Computed values

Formula	Space group	Method	Result
K4Ag3Br10	I4/mmm, No. 139	r2SCAN+rVV10	unscreened Drude plasma frequency ħω_p 2.38 eV; smallest eigenvalue of the unscreened plasma frequency tensor 0.37 eV; lowest plasmon energy 1.97 eV; spectral width of the transmission window above the plasmon 0.00 eV; absorptance averaged over the solar spectrum in the opaque limit 64 %; luminous transmittance of a 10 nm thick film 88 %
CaIrInGa	C2/m, No. 12	DFT-r2SCAN	unscreened Drude plasma frequency ħω_p 4.46 eV; smallest eigenvalue of the unscreened plasma frequency tensor 2.82 eV; lowest plasmon energy 13.67 eV; −Re(ε)/Im(ε) at a wavelength of 633 nm 0.09; absorptance averaged over the solar spectrum in the opaque limit 42 %; luminous transmittance of a 10 nm thick film 32 %
CaAuZn	Imm2, No. 44	DFT-r2SCAN	unscreened Drude plasma frequency ħω_p 5.00 eV; smallest eigenvalue of the unscreened plasma frequency tensor 3.79 eV; lowest plasmon energy 10.24 eV; −Re(ε)/Im(ε) at a wavelength of 633 nm 0.47; absorptance averaged over the solar spectrum in the opaque limit 33 %; luminous transmittance of a 10 nm thick film 28 %
Mg3CuZn2	Cmmm	DFT-r2SCAN	unscreened Drude plasma frequency ħω_p 8.20 eV; smallest eigenvalue of the unscreened plasma frequency tensor 8.02 eV; lowest plasmon energy 12.25 eV; −Re(ε)/Im(ε) at a wavelength of 633 nm 2.4; absorptance averaged over the solar spectrum in the opaque limit 15 %; luminous transmittance of a 10 nm thick film 22 %
SrAu2GaAl	P4/nmm	DFT-r2SCAN	unscreened Drude plasma frequency ħω_p 5.08 eV; smallest eigenvalue of the unscreened plasma frequency tensor 3.76 eV; lowest plasmon energy 9.09 eV; −Re(ε)/Im(ε) at a wavelength of 633 nm 0.44; absorptance averaged over the solar spectrum in the opaque limit 32 %; luminous transmittance of a 10 nm thick film 25 %
Pd8AlSi2	C2/m, No. 12	DFT-r2SCAN	unscreened Drude plasma frequency ħω_p 4.97 eV; smallest eigenvalue of the unscreened plasma frequency tensor 4.42 eV; lowest plasmon energy 16.77 eV; −Re(ε)/Im(ε) at a wavelength of 633 nm 0.15; absorptance averaged over the solar spectrum in the opaque limit 38 %; luminous transmittance of a 10 nm thick film 27 %
CaInGa	P-6m2, No. 187	DFT-r2SCAN	unscreened Drude plasma frequency ħω_p 1.85 eV; smallest eigenvalue of the unscreened plasma frequency tensor 1.30 eV; lowest plasmon energy 12.28 eV; absorptance averaged over the solar spectrum in the opaque limit 41 %; luminous transmittance of a 10 nm thick film 10 %; hyperbolic spectral bandwidth Δ(ħω) 0.00 eV
Sr2CaLaSe4	P2/m	r2SCAN+rVV10	unscreened Drude plasma frequency ħω_p 3.11 eV; smallest eigenvalue of the unscreened plasma frequency tensor 2.91 eV; lowest plasmon energy 1.30 eV; interband absorption edge 0.81 eV; spectral width of the transmission window above the plasmon 0.23 eV; absorptance averaged over the solar spectrum in the opaque limit 73 %
Zr2Cu2In	P4/mbm, No. 127	DFT-r2SCAN	unscreened Drude plasma frequency ħω_p 2.57 eV; smallest eigenvalue of the unscreened plasma frequency tensor 2.04 eV; lowest plasmon energy 14.70 eV; absorptance averaged over the solar spectrum in the opaque limit 45 %; luminous transmittance of a 10 nm thick film 20 %; hyperbolic spectral bandwidth Δ(ħω) 0.00 eV
CaZr2H7	I4mm, No. 107	DFT-r2SCAN	unscreened Drude plasma frequency ħω_p 2.94 eV; smallest eigenvalue of the unscreened plasma frequency tensor 0.19 eV; lowest plasmon energy 17.77 eV; absorptance averaged over the solar spectrum in the opaque limit 54 %; luminous transmittance of a 10 nm thick film 43 %; hyperbolic spectral bandwidth Δ(ħω) 0.17 eV
BaPd4P2	Cmmm, No. 65	DFT-r2SCAN	unscreened Drude plasma frequency ħω_p 4.01 eV; smallest eigenvalue of the unscreened plasma frequency tensor 3.55 eV; lowest plasmon energy 20.40 eV; absorptance averaged over the solar spectrum in the opaque limit 45 %; luminous transmittance of a 10 nm thick film 36 %; hyperbolic spectral bandwidth Δ(ħω) 0.00 eV
Ba2Pd4AuGe3	P-4m2	DFT-r2SCAN	unscreened Drude plasma frequency ħω_p 4.29 eV; smallest eigenvalue of the unscreened plasma frequency tensor 2.73 eV; lowest plasmon energy 11.86 eV; −Re(ε)/Im(ε) at a wavelength of 633 nm 0.55; absorptance averaged over the solar spectrum in the opaque limit 40 %; luminous transmittance of a 10 nm thick film 42 %
Zr8C3O2	C2/m, No. 12	DFT-r2SCAN	unscreened Drude plasma frequency ħω_p 2.48 eV; smallest eigenvalue of the unscreened plasma frequency tensor 1.88 eV; lowest plasmon energy 15.97 eV; absorptance averaged over the solar spectrum in the opaque limit 49 %; luminous transmittance of a 10 nm thick film 33 %; hyperbolic spectral bandwidth Δ(ħω) 0.00 eV
IrPd2Ga2	Cmmm, No. 65	DFT-r2SCAN	unscreened Drude plasma frequency ħω_p 5.28 eV; smallest eigenvalue of the unscreened plasma frequency tensor 4.71 eV; lowest plasmon energy 15.09 eV; −Re(ε)/Im(ε) at a wavelength of 633 nm 0.06; absorptance averaged over the solar spectrum in the opaque limit 44 %; luminous transmittance of a 10 nm thick film 31 %
Y3Pt2Zn9	Immm, No. 71	DFT-r2SCAN	unscreened Drude plasma frequency ħω_p 3.71 eV; smallest eigenvalue of the unscreened plasma frequency tensor 2.81 eV; lowest plasmon energy 13.64 eV; −Re(ε)/Im(ε) at a wavelength of 633 nm 0.55; absorptance averaged over the solar spectrum in the opaque limit 35 %; luminous transmittance of a 10 nm thick film 31 %
Rh2Ir9Pt	P4/mmm, No. 123	DFT-r2SCAN	unscreened Drude plasma frequency ħω_p 8.95 eV; smallest eigenvalue of the unscreened plasma frequency tensor 8.67 eV; −Re(ε)/Im(ε) at a wavelength of 633 nm 0.73; absorptance averaged over the solar spectrum in the opaque limit 19 %; luminous transmittance of a 10 nm thick film 9 %; hyperbolic spectral bandwidth Δ(ħω) 0.00 eV
plutonium ditelluride	P4/nmm, No. 129	r2SCAN+rVV10	unscreened Drude plasma frequency ħω_p 4.14 eV; smallest eigenvalue of the unscreened plasma frequency tensor 0.47 eV; lowest plasmon energy 16.33 eV; absorptance averaged over the solar spectrum in the opaque limit 53 %; luminous transmittance of a 10 nm thick film 58 %; hyperbolic spectral bandwidth Δ(ħω) 0.64 eV
BaPdZn3	Pm-3m	DFT-r2SCAN	unscreened Drude plasma frequency ħω_p 3.15 eV; lowest plasmon energy 1.17 eV; spectral width of the transmission window above the plasmon 0.00 eV; absorptance averaged over the solar spectrum in the opaque limit 50 %; luminous transmittance of a 10 nm thick film 22 %; mean imaginary part of the interband dielectric function from 800 to 2500 nm 15
SrIr3	R-3m, No. 166	DFT-r2SCAN	unscreened Drude plasma frequency ħω_p 3.05 eV; smallest eigenvalue of the unscreened plasma frequency tensor 2.80 eV; lowest plasmon energy 21.38 eV; −Re(ε)/Im(ε) at a wavelength of 633 nm 0.27; absorptance averaged over the solar spectrum in the opaque limit 35 %; luminous transmittance of a 10 nm thick film 17 %
Ta2Co2Zn	P4/mbm, No. 127	DFT-r2SCAN	unscreened Drude plasma frequency ħω_p 2.92 eV; smallest eigenvalue of the unscreened plasma frequency tensor 2.53 eV; lowest plasmon energy 18.32 eV; absorptance averaged over the solar spectrum in the opaque limit 44 %; luminous transmittance of a 10 nm thick film 18 %; hyperbolic spectral bandwidth Δ(ħω) 0.00 eV
Sc4ZrIn5	P4/mmm, No. 123	DFT-r2SCAN	unscreened Drude plasma frequency ħω_p 3.50 eV; smallest eigenvalue of the unscreened plasma frequency tensor 2.06 eV; lowest plasmon energy 13.35 eV; absorptance averaged over the solar spectrum in the opaque limit 48 %; luminous transmittance of a 10 nm thick film 26 %; hyperbolic spectral bandwidth Δ(ħω) 0.00 eV
Au6Zn6Ga	P6/mmm, No. 191	DFT-r2SCAN	unscreened Drude plasma frequency ħω_p 6.32 eV; smallest eigenvalue of the unscreened plasma frequency tensor 6.25 eV; lowest plasmon energy 10.28 eV; −Re(ε)/Im(ε) at a wavelength of 633 nm 1.1; absorptance averaged over the solar spectrum in the opaque limit 21 %; luminous transmittance of a 10 nm thick film 20 %
Mn2CoZn	P4mm, No. 99	DFT-r2SCAN	unscreened Drude plasma frequency ħω_p 4.14 eV; smallest eigenvalue of the unscreened plasma frequency tensor 3.71 eV; lowest plasmon energy 13.85 eV; absorptance averaged over the solar spectrum in the opaque limit 46 %; luminous transmittance of a 10 nm thick film 21 %; hyperbolic spectral bandwidth Δ(ħω) 0.00 eV
Y2Pd5Ag	Pbam, No. 55	DFT-r2SCAN	unscreened Drude plasma frequency ħω_p 4.25 eV; lowest plasmon energy 0.86 eV; spectral width of the transmission window above the plasmon 0.09 eV; absorptance averaged over the solar spectrum in the opaque limit 48 %; luminous transmittance of a 10 nm thick film 17 %; hyperbolic spectral bandwidth Δ(ħω) 0.00 eV
Pd3Cu	Imm2, No. 44	DFT-r2SCAN	unscreened Drude plasma frequency ħω_p 5.35 eV; smallest eigenvalue of the unscreened plasma frequency tensor 5.03 eV; lowest plasmon energy 7.65 eV; −Re(ε)/Im(ε) at a wavelength of 633 nm 0.43; absorptance averaged over the solar spectrum in the opaque limit 31 %; luminous transmittance of a 10 nm thick film 22 %
Sr2Ag3Ga5	P-4m2, No. 115	DFT-r2SCAN	unscreened Drude plasma frequency ħω_p 5.31 eV; smallest eigenvalue of the unscreened plasma frequency tensor 3.35 eV; lowest plasmon energy 11.32 eV; −Re(ε)/Im(ε) at a wavelength of 633 nm 0.51; absorptance averaged over the solar spectrum in the opaque limit 33 %; luminous transmittance of a 10 nm thick film 27 %
Y3Rh4As4	Immm	DFT-r2SCAN	unscreened Drude plasma frequency ħω_p 2.58 eV; smallest eigenvalue of the unscreened plasma frequency tensor 1.90 eV; lowest plasmon energy 18.15 eV; absorptance averaged over the solar spectrum in the opaque limit 51 %; luminous transmittance of a 10 nm thick film 26 %; hyperbolic spectral bandwidth Δ(ħω) 0.00 eV
Sc3Au2In	P4/mmm, No. 123	DFT-r2SCAN	unscreened Drude plasma frequency ħω_p 4.32 eV; smallest eigenvalue of the unscreened plasma frequency tensor 4.07 eV; lowest plasmon energy 12.17 eV; −Re(ε)/Im(ε) at a wavelength of 633 nm 0.06; absorptance averaged over the solar spectrum in the opaque limit 46 %; luminous transmittance of a 10 nm thick film 36 %
La2RhPt3Zn4	P-4m2, No. 115	DFT-r2SCAN	unscreened Drude plasma frequency ħω_p 4.06 eV; smallest eigenvalue of the unscreened plasma frequency tensor 3.46 eV; lowest plasmon energy 10.85 eV; −Re(ε)/Im(ε) at a wavelength of 633 nm 0.22; absorptance averaged over the solar spectrum in the opaque limit 40 %; luminous transmittance of a 10 nm thick film 27 %
Hf3Ni12Sn	P4/mmm, No. 123	DFT-r2SCAN	unscreened Drude plasma frequency ħω_p 2.11 eV; smallest eigenvalue of the unscreened plasma frequency tensor 1.48 eV; lowest plasmon energy 15.73 eV; absorptance averaged over the solar spectrum in the opaque limit 40 %; luminous transmittance of a 10 nm thick film 14 %; hyperbolic spectral bandwidth Δ(ħω) 0.00 eV
Au4Ga3Sn	Pmm2, No. 25	DFT-r2SCAN	unscreened Drude plasma frequency ħω_p 6.59 eV; smallest eigenvalue of the unscreened plasma frequency tensor 5.24 eV; lowest plasmon energy 12.32 eV; −Re(ε)/Im(ε) at a wavelength of 633 nm 1.0; absorptance averaged over the solar spectrum in the opaque limit 21 %; luminous transmittance of a 10 nm thick film 16 %
titanium monotelluride	P63/mmc, No. 194	DFT-r2SCAN	unscreened Drude plasma frequency ħω_p 1.59 eV; lowest plasmon energy 17.76 eV; absorptance averaged over the solar spectrum in the opaque limit 60 %; luminous transmittance of a 10 nm thick film 47 %; mean imaginary part of the interband dielectric function from 800 to 2500 nm 20